Pt5Pd5Fe2 (C2/m, No. 12) by r2SCAN => electric field gradient V_zz at Fe 1.49 ×10²¹ V/m², η of the EFG at Fe 0.73
Ti2Ni2In (P4/mbm) by r2SCAN => electric field gradient V_zz at Ti 3.53 ×10²¹ V/m², η of the EFG at Ti 0.43, absolute value of the nuclear quadrupole coupling constant of titanium 21.1 MHz, highest ν_NQR(Ti) 4.43 MHz, electric field gradient V_zz at Ni -3.31 ×10²¹ V/m², η of the EFG at Ni 0.88
GaCu3Zr2 (Fmmm, No. 69) by r2SCAN => electric field gradient V_zz at Ga 9.35 ×10²¹ V/m², η of the EFG at Ga 0.07, absolute value of the nuclear quadrupole coupling constant of gallium 38.7 MHz, highest ν_NQR(Ga) 19.3 MHz
ordered Sr0.5Ca0.5Pd (Amm2, No. 38) by r2SCAN => electric field gradient V_zz at Sr 1.11 ×10²¹ V/m², η of the EFG at Sr 0.91, absolute value of the nuclear quadrupole coupling constant of strontium 8.16 MHz, highest ν_NQR(Sr) 1.26 MHz, electric field gradient V_zz at Ca -1.12 ×10²¹ V/m², η of the EFG at Ca 0.06
Ga8ZnAg6 (R-3, No. 148) by r2SCAN => electric field gradient V_zz at Ag 3.22 ×10²¹ V/m², η of the EFG at Ag 0.72, electric field gradient V_zz at Zn 7.71 ×10²¹ V/m², η of the EFG at Zn 0.00, absolute value of the nuclear quadrupole coupling constant of zinc 22.7 MHz, highest ν_NQR(Zn) 6.82 MHz
CuGdRaTe3 (Cmcm, No. 63) by r2SCAN+rVV10 => electric field gradient V_zz at Cu -0.67 ×10²¹ V/m², η of the EFG at Cu 0.39, absolute value of the nuclear quadrupole coupling constant of copper 3.57 MHz, highest ν_NQR(Cu) 1.83 MHz
NdCrGe3 (P63/mmc) by r2SCAN => electric field gradient V_zz at Cr -1.56 ×10²¹ V/m², η of the EFG at Cr 0.00, absolute value of the nuclear quadrupole coupling constant of chromium 5.65 MHz, highest ν_NQR(Cr) 2.82 MHz, electric field gradient V_zz at Ge -1.91 ×10²¹ V/m², η of the EFG at Ge 0.00
In6Ba (Cmcm, No. 63) by r2SCAN => electric field gradient V_zz at Ba -2.86 ×10²¹ V/m², η of the EFG at Ba 0.51, absolute value of the nuclear quadrupole coupling constant of barium 16.3 MHz, highest ν_NQR(Ba) 8.53 MHz